Calculated properties

r2SCAN+rVV10 predicts that monoclinic CaSr2BaTe4 (P2/m) has a single-crystal elastic constant C11 of 64.3 GPa, a single-crystal elastic constant C12 of 18.7 GPa, a single-crystal elastic constant C13 of 26.1 GPa, a single-crystal elastic constant C22 of 64.3 GPa, a single-crystal elastic constant C23 of 26.2 GPa and a single-crystal elastic constant C33 of 57.6 GPa.
r2SCAN predicts that monoclinic Mn4MoV (C2) has a single-crystal elastic constant C44 of 80.5 GPa, a single-crystal elastic constant C55 of 88.6 GPa, a single-crystal elastic constant C66 of 87.8 GPa, a single-crystal elastic constant C15 of -13.2 GPa, a single-crystal elastic constant C25 of 9.9 GPa and a single-crystal elastic constant C35 of 4.9 GPa.
r2SCAN gives orthorhombic AlPtGd (Pnma) a single-crystal elastic constant C11 of 163 GPa, a single-crystal elastic constant C12 of 88.2 GPa, a single-crystal elastic constant C13 of 91.3 GPa, a single-crystal elastic constant C22 of 178 GPa, a single-crystal elastic constant C23 of 95.0 GPa and a single-crystal elastic constant C33 of 163 GPa.
r2SCAN+rVV10 predicts that orthorhombic In3AsSe3 (Pmn21) has a single-crystal elastic constant C11 of 73.6 GPa, a single-crystal elastic constant C12 of 9.4 GPa, a single-crystal elastic constant C13 of 22.3 GPa, a single-crystal elastic constant C22 of 64.7 GPa, a single-crystal elastic constant C23 of 23.5 GPa and a single-crystal elastic constant C33 of 41.4 GPa.
r2SCAN+rVV10 gives C2H4Ba2F2O6S2 (P21/c) a single-crystal elastic constant C46 of -1.2 GPa.
r2SCAN gives orthorhombic Sn3GaBa4 (Pmm2) a single-crystal elastic constant C11 of 57.3 GPa, a single-crystal elastic constant C12 of 18.7 GPa, a single-crystal elastic constant C13 of 13.3 GPa, a single-crystal elastic constant C22 of 56.5 GPa, a single-crystal elastic constant C23 of 18.2 GPa and a single-crystal elastic constant C33 of 50.5 GPa.
r2SCAN+rVV10 predicts that rhombohedral Zn2LaCa2Ge2 (R-3m) has a single-crystal elastic constant C11 of 131 GPa, a single-crystal elastic constant C12 of 26.6 GPa, a single-crystal elastic constant C13 of 16.0 GPa, a single-crystal elastic constant C33 of 62.5 GPa, a single-crystal elastic constant C44 of 15.1 GPa and a single-crystal elastic constant C14 of 4.5 GPa.
r2SCAN gives tetragonal CuNi3Y2P4 (P-4m2) a single-crystal elastic constant C11 of 215 GPa, a single-crystal elastic constant C12 of 97.8 GPa, a single-crystal elastic constant C13 of 113 GPa, a single-crystal elastic constant C33 of 230 GPa, a single-crystal elastic constant C44 of 80.8 GPa and a single-crystal elastic constant C66 of 49.1 GPa.